| Compound | Case | Theory | Shortest adsorbate-to-substrate Ru–Al bond distance [Å] | Shortest adsorbate-to-substrate C–Al bond distance [Å] | Shortest adsorbate-to-substrate O–Al bond distance [Å] | Length of the longest Ru-C bond within the adsorbed species [Å] | d$_{max}$(C-C) within the adsorbate [Å] | Length of the longest C-O bond within the adsorbed species [Å] |
|---|---|---|---|---|---|---|---|---|
| Ru(dmbd)(CO)3 adsorbed on Al-terminated RuAl(100) precovered with 1.9 CH3CH(CH2)CH3 per nm² | 1.61 nm² cell, dmbd: 2,3-dimethylbutadiene | rev-vdW-DF2 | 2.85 | 2.05 | 1.89 | 2.25 | 1.50 | 1.30 |